Simulation summary

When the (0001) surface of beta-Ge3N4 (space group P63/m) (6.2 Å film) is calculated with DFT (PBEsol), the mean nearest-neighbour (NN) spacing is 1.783 Å, the z_max − z_min of the slab's atomic positions is 5.258 Å and the min. internuclear distance is 1.732 Å.